First-principles data

* hydroxylated (101) surface of α-cristobalite SiO2, 4.9 OH nm⁻², all single silanols, reaction O-W(NtBu)2(NMe2)* + H2O → O-W(NtBu)2(OH)* + HNMe2 (co-reactant's ligand exchange; following O-H* + W(NtBu)2(NMe2)2 → O-W(NtBu)2(NMe2)* + HNMe2; the grafted W is bonded to one O of the surface), 1.63 nm² cell: r²SCAN+rVV10 (remark: not checked against measurements) binding energy before reaction (negative if bound) -0.76 eV, reaction energy from separated reactants to separated products 0.07 eV, overall reaction energy at the best site found, separated reactants to separated products -0.03 eV, pre-desorption reaction energy, from separated reactants to adsorbed products -0.85 eV, desorption energy of the volatile product 0.92 eV
* free-standing (010) slab of polar orthorhombic (Pca21) HfO2 with 4 cation layers, polar axis c, bare: r²SCAN on r²SCAN+rVV10 geometries (remark: not checked against measurements; it may have no barrier to the lower form; only metastable) specific surface energy (mean of both faces) 2.1 J/m2, ΔE_tot w.r.t. the bulk P21/c phase 909.8 meV per cation, abs(E_vac(top face) − E_vac(bottom face)) 0.00 eV
* a-InGaZnO (In:Ga:Zn = 1:3:2), Ga atom (neighbours O at 1.89, 1.90 and 1.91 Å; nearest metal Zn at 2.99 Å; 1.64 Å from the defect) with the most spin in its sphere at an O vacancy (charge +1; the missing O was bonded to 1 In, 1 Ga and 2 Zn; nearest metals Ga at 1.6 Å, Zn at 1.9 Å, Zn at 2.3 Å, In at 2.7 Å and Ga at 3.5 Å): HSE06 on r²SCAN geometries (remark: a learned potential made the glass; this form is never the stable one in HSE06) integrated s spin density within the atom's PAW sphere 0.146 electrons, on-site p spin magnetisation within the PAW radius 0.123 electrons, d contribution to the atomic spin moment inside the PAW sphere 0.007 electrons
* shorted metal-ferroelectric-metal structure of Pca2_1 Hf0.5Zr0.5O2(001) with Mo(110) as top and bottom electrodes, 8 cation planes thick, ordered alloy, bcc Mo strained to fit the film, abrupt single-domain model, polarization counted from cubic fluorite, with Ti in place of all the outermost cations at its top interface, polarized toward the top interface, at the interface that the polarization points away from: r²SCAN+rVV10 (remark: not checked against measurements) areal number density of film O to electrode Mo contacts 18.9 per nm², minimum distance between O in the film and Mo in the electrode 2.06 angstrom, average contact length d_avg from oxygen in the film to molybdenum in the electrode 2.18 angstrom, areal number density of film Zr to electrode Mo contacts 13.9 per nm², minimum distance between Zr in the film and Mo in the electrode 2.95 angstrom, average contact length d_avg from zirconium in the film to molybdenum in the electrode 3.42 angstrom
* rutile TiO2 supercell (8 formula units) with 1 Zr substituting for Ti, (101) film clamped to the lattice of MoO2, space group P1, the ideal rutile cell's axes, single domain at 0 K and fixed strain: r²SCAN+rVV10 with PBEsol's Born charges and ε∞ (remark: this method missed its lab check; for one orientation of the dopants; the cell is polar, so this may be a frozen ferroelectric's response; undoped rutile TiO2 comes out much too soft) average total (electronic + ionic) dielectric constant 151, out-of-plane ε(0) 140, static κ along the a axis 120, b-axis static dielectric constant 150, zero-frequency relative permittivity for E ∥ c 183
* clean Cu(111), HfCl4 adsorbed on a full inhibitor layer of butyl(dimethylamino)dimethylsilane (bound by SiMe2(nBu)(NMe2) → SiC8H20N* + ½ H2; 1.3 per nm²), less one molecule per cell,, 1.48 nm² cell: transition-state theory on rev-vdW-DF2//r²SCAN+rVV10 (remark: not checked against measurements; with estimated vibrations) Arrhenius activation energy Ea,des for desorption of the intact molecule, T = 250 °C 0.99 eV, base-10 logarithm of the rate constant for desorption of the intact molecule in s⁻¹ at 150 °C 5.0, base-10 logarithm of the rate constant for desorption of the intact molecule in s⁻¹ at 250 °C 7.3, base-10 logarithm of the rate constant for desorption of the intact molecule in s⁻¹ at 350 °C 8.8
* wurtzite AlN co-doped with Ca (12.5% of cation sites) and Sn (12.5% of cation sites), stress-free, one quasi-random Al36Ca6Sn6N48 cell: HSE06 (remark: the same calculation in r2SCAN+rVV10 missed its lab check) thickness-mode electromechanical coupling coefficient kt² 7.8 %
* MoO2Br2* → MoOBr2* + O* on Mo(110) precovered with 5.3 Br/nm², 1.12 nm² cell: harmonic transition-state theory on RPBE//rev-vdW-DF2 (remark: the layer rearranges into a higher form than its reference, and a lower one may exist; the saddle has no imaginary mode on a rigid slab; may be too fast, as any rise to the separated fragments isn't counted) decadic logarithm of the forward rate coefficient in s⁻¹ at 200 °C 13.0, decadic logarithm of the forward rate coefficient in s⁻¹ at 300 °C 13.1, decadic logarithm of the forward rate coefficient in s⁻¹ at 400 °C 13.1